Computed values

Q: What does HSE06 give for F on O's site next to Mg on Hf's site in HfO2 (Pca21) (remark: the host may rearrange around F_O–Mg_Hf(+2); a lower state of F_O–Mg_Hf(+2) may be missing; shallow levels aren't counted)?
A: The highest stable charge is 2 e.

Q: What does r2SCAN give for Sr3Cu3P4O16(10-1) (C2/c, #15) (outermost layer SrO, subsurface O, P, O, O, Cu, O, PO, O, O, SrCu, O, O, PO, O, Cu, O, O, P, O, SrO, SrO, O, P, O, O, Cu, O and O, from the bulk band edges)?
A: The electron affinity is 3.54 eV.

Q: What does r2SCAN with HSE06 band edges give for a Li-on-Sr substitution in MgSrGe (Pnma, #62) (under the most favorable growth conditions for the defect)?
A: The formation energy with Fermi level at valence band top (charge 0) is 0.53 eV and the formation energy with Fermi level at valence band top (charge -1) is 0.54 eV.

Task: estimate the r2SCAN with HSE06 band edges result for O vacancy in spinel ZnGa2O4 (Fd-3m) (remark: further charges may be stable).
Answer: transition level above valence band (+2/0) 3.02 eV and transition level below conduction band (+2/0) 1.38 eV

Q: What does HSE06 give for GaInZnTe3S(001) (P1, #1) (outermost layer half a plane of Ga, subsurface 2 Te, from the bulk band edges)?
A: The ionization energy is 5.39 eV.

Task: estimate the r2SCAN+rVV10 with HSE06 band edges result for the Se vacancy in α-tin selenide (Pnma, #62) (remark: further charges may be stable).
Answer: transition level above valence band (+2/0) 0.55 eV and transition level below conduction band (+2/0) 0.49 eV

Task: estimate the r2SCAN result for the neutral O vacancy in cation-ordered rock-salt lithium orthoniobate (O-rich growth conditions, 8c site at fractional coordinates (0.11, 0.11, 0.11)).
Answer: formation energy 6.00 eV

Task: estimate the r2SCAN+rVV10 with HSE06 band edges result for Ge on the Cd site in stannite CdAg2GeSe4 (under the most favorable growth conditions for the defect).
Answer: formation energy with Fermi level at valence band top (charge +2) 0.17 eV, formation energy with Fermi level at valence band top (charge +1) 0.35 eV, formation energy with Fermi level at valence band top (charge 0) 0.61 eV and formation energy with Fermi level at valence band top (charge -1) 2.08 eV